InAlSTe [#6], biaxially strained by -1% in the (001) plane | DFT (PBEsol) | strain energy E_s: 0.775 meV per atom | avg. in-plane stress (+ = tension): -0.489 GPa
Y₂PtTe [#160] | DFT-LDA | atomic volume: 26 A^3/atom
WHfS2Se2 [R3m] | MACE-MPA-0 (machine-learned potential) (remark: doubtful: it includes the strain energy of another functional's geometry) | heat of formation: -0.9 eV atom⁻¹
AgTeF₆ [#225] | DFT (r2SCAN) | atomic volume: 20 A^3/atom
Pd₂Si₃ [#194] | DFT-LDA | atomic volume: 15 A^3/atom
Nb4Cu3 [P6/mmm] | MACE-MPA-0 (machine-learned potential) | heat of formation: 0.0 eV atom⁻¹
CsMg₂Cd₂Bi₃ [#99] | PET-OMat-S (machine-learned potential) | bulk modulus B: 17 GPa
NaYSSe [#160] | HISS | computed band-gap energy: 3.3 eV